[r2SCAN+D3(BJ)] As3Se4 (R-3m): formation energy per atom = 0.0 eV atom⁻¹
[DFT (LDA)] YAgTeS (Cmm2) (remark: doubtful: it includes the strain energy of another functional's geometry): mixing energy relative to YAgS2 and YAgTe2 in the P-421m structure = 31.16 meV/atom
[hybrid DFT (HSE06)] potassium copper bromide (K2CuBr3) (Pnma), K_{i}^{0} center, 48-atom cell, from the pure elements (remark: doubtful: it includes the strain energy of another functional's geometry): defect formation energy = 1.7 eV
[HSEsol] Hf-V-Ga compound Hf4VGa3 (I4/mcm), (101) face, 11.6 Å film: calculated band gap = 0.0 eV
[DFT-PBEsol] Mg-Ag-In compound Mg2Ag3In (P-3m1), (11-20) face, 9.4 Å film: γ_surf = 0.9 J m⁻²
[DFT (r2SCAN)] Nb-W-Mo compound Nb3W4Mo (P4mm), (110) face, 11.2 Å film: average nearest-neighbour interatomic distance = 2.714 angstrom, height difference between the highest and lowest nuclei in the film = 9.221 angstrom, shortest interatomic distance d_min = 2.641 angstrom
[N12] CrHfCN (Cm), Fe_{Cr} center, 1 in 8 (remark: doubtful: it includes the strain energy of another functional's geometry): substitution energy E_sub = 0.8 eV
[hybrid DFT (HSE06)] Co-Ag-Al compound CoAgAl2 (I-4m2), (100) face, 7.3 Å film: calculated band gap = 0.0 eV
[DFT-PBEsol] Cu2GeSSe2 (Cmc21): B0 = 74 GPa
[hybrid DFT (HSE06)] Cd2Hg2ZnSe5 (I-4m2), (100) surface, 4.2 Å film: calculated smallest direct gap = 2.186 eV
[hybrid DFT (HSE06)] Pt-Ag compound PtAg3, (11-20)-oriented film, about 8 Å thick ({110} on the underlying cubic axes), with Cu for the outermost Ag: work function = 4.4 eV
[hybrid DFT (HSE06)] Zr-Al compound Zr3Al2 (P42/mnm), Hf_{Zr} center (site 2 of 3), 1 in 24 (remark: doubtful: it includes the strain energy of another functional's geometry): substitution energy E_sub = 0.2 eV